titanium cobalt germanide (TiCoGe) in P-62m was studied in DFT-PBE, where its net magnetic moment equals 0.03 μB/atom.
manganese vanadium oxide (MnVO$_{3}$) in R3c was studied in DFT (r2SCAN), where its net magnetic moment equals 1.20 μB/atom.